1. InS (indium sulfide) (P6₃/mmc), under 2 GPa pressure: LDA electron effective mass m* 0.12 m_e; vs experiment: InS (orthorhombic, Pnnm) at ambient pressure: electron mass 0.4 m_e
2. intermetallic MnIrCoAl (P4/nmm): PBEsol (remark: doubtful) magnetocrystalline anisotropy energy (MAE, easy axis positive) 0.276 meV atom⁻¹, MAE per unit volume (positive for easy-axis anisotropy) 3.535 MJ/m³
3. CsIBr₆ (R-3): DD-r2SCANH calculated band gap E_g 3.31 eV
4. Mg2Hg3Te5 (I-4m2), -0.8% biaxial strain in the (001) plane: TASK calculated smallest direct gap 1.078 eV
5. TiIrGe (titanium iridium germanide) (P-6m2): HISS lowest zone-centre optic mode frequency (negative when imaginary) 119.7 1/cm
6. HfSi₅N₈ (I-4): RPA@r2SCAN (remark: doubtful: it includes the strain energy of another functional's geometry) E_form -1.06 eV atom⁻¹
7. CdHfO₃ (cadmium hafnium oxide) (R-3): MACE-MPA-0 (machine-learned potential) E_form -2.68 eV atom⁻¹
8. intermetallic V₂CrCo₉ (P4/mmm): MACE-MPA-0 (machine-learned potential) E_form -0.09 eV atom⁻¹
9. intermetallic Mn₂CoAl (F-43m), under biaxial strain of -1.5% in the (110) plane: PBEsol+DMFT largest paramagnetic-state d-shell local moment at long times 3.015 μ_B, largest instantaneous d-shell moment m_inst 3.310 μ_B
10. Pb₃F₄Br₂ (P-3m1): r2SCAN volume per atom 23.5 A^3/atom
11. Ta₂Au₂C (tantalum gold carbide) (R-3m): HSE06 volume per atom 15.3 A^3/atom
12. V6Pt7 (R-3m): optB86b-vdW+SOC mean density of states in a window of roughly ±0.4 eV centred on E_F 1.036 states/eV per atom, largest atomic spin magnetic moment 1.851 μ_B, maximum absolute site-resolved orbital moment m_orb 0.077 μ_B
13. C2H4N2Te2 (P21/c), on the lattice of C2H4N2Se2: rVV10 (remark: doubtful) m_h* (harmonic average over directions) 0.828 m_e
14. intermetallic Mg₄ZrAg₅ (P4/mmm): HSE06 calculated band gap E_g 0.00 eV
15. intermetallic Ti₂W₁₀Al₃Cu (Fmm2), under biaxial strain of +4.5% in the (001) plane: r2SCAN cell length a 10.43 Å, unit-cell parameter b 10.44 Å, unit-cell edge length c 9.571 Å, theoretical density 13.26 g/cm³, mean nearest-neighbour distance 2.563 Å, shortest Cu–neighbor distance in the first coordination shell 2.712 Å
16. ScCuHf₂N₄ (scandium copper hafnium nitride) (Cmcm): HSE06 calculated band gap E_g 1.08 eV